First-principles data

* AuLiO₈Yb₄ [Cmmm, no. 65]: r2SCAN meta-GGA absolute local spin moment on Yb including SOC 0.83 μB